a tetragonal ScV2Ga4(101) slab (space group I4/mmm, No. 139) (4.0 Å thick layer) was studied in PBEsol, where its surface energy equals 1.64 J/m².